DFT results

compound; symmetry; system; functional; remark; Arrhenius activation energy at 300 °C of the net-transport (not tracer) diffusivity of Au (across (001)) [eV]; log10 of the net-transport (not tracer) diffusivity of Au in cm²/s at 100 °C (across (001)); log10 of the net-transport (not tracer) diffusivity of Au in cm²/s at 300 °C (across (001)); log10 of the net-transport (not tracer) diffusivity of Au in cm²/s at 400 °C (across (001))
AuAl; P2₁/m; stoichiometric compound, cell setting with β = 92°; RPBE + transition-state theory with r2SCAN vibrations; "the same calculation in r2SCAN missed its lab check on diffusion in compounds; a lower path may exist"; 1.76; -24.4; -16.1; -13.8